Simulation summary

Within DFT-HSE06, Au₂Ga₂Se₃Te (space group C2, no. 5) is found to have a calculated energy gap of 0.82 eV.

Al₂B₄N₃P₃ (space group C222, no. 21) (-1.5% uniaxial strain along [100]) was studied in DFT-HSE06 (remark: doubtful: the step to a band edge, which was taken from another method's bands, may not hold here), where its calculated energy gap equals 1.22 eV.

Within DFT-HSE06, Ru₅Cu₃ (space group P6̄m2, no. 187) is found to have a calculated energy gap of 0.00 eV.

RuRh₂ (space group P3̄m1, no. 164) was studied in DFT-r2SCAN, where its calculated energy gap equals 0.00 eV.

Within AM05, Cd3Al3Sb2AsSe3 (space group Cm) is found to have a calculated energy gap of 0.82 eV.

AlIn3Ge2S2 (space group C2) was studied in DFT-HSE06, where its calculated energy gap equals 1.01 eV.

WO₃ (tungsten trioxide) (space group P4̄2₁m, no. 113) was studied in WC, where its calculated energy gap equals 0.92 eV. In the lab, WO3 (P21/c) shows a band gap of 2.7 eV (indirect).

TiRh₄Zn₂Ge (space group P4/mmm, no. 123) was studied in r2SCAN+D3(BJ), where its calculated energy gap equals 0.00 eV.

Within SCAN+rVV10, InNi₂Sn (space group P4/mmm, no. 123) (on the lattice of PdNi2Sn) is found to have a calculated energy gap of 0.00 eV.

Be2Zn3Se5 (space group R3m) was studied in DD-r2SCANH, where its calculated energy gap equals 3.54 eV.

Ga₇AlS₈ (space group P3m1, no. 156) (-0.5% uniaxial strain along [11-20]) was studied in r2SCAN+D3(BJ), where its calculated energy gap equals 1.72 eV.

CoNiCd₂ (space group P4/mmm, no. 123) was studied in DFT-r2SCAN, where its calculated energy gap equals 0.00 eV.